Computed values

We ran r2SCAN meta-GGA on vanadium (V, which isn't a vacancy) on Si's site next to a vacancy of C in 4H-SiC [P63mc] (on the hexagonal site of C and the hexagonal site of Si, net spin 2 μB at charge +1 and 1 μB at charge 0) (remark: the spin is unsure; such values missed their lab check) and found that its spectral width of the emission at T = 0 K (e⁻ capture, initial q = +1) is 0.37 eV and its PL band width W(0 K) for hole capture by the 0 state is 0.38 eV.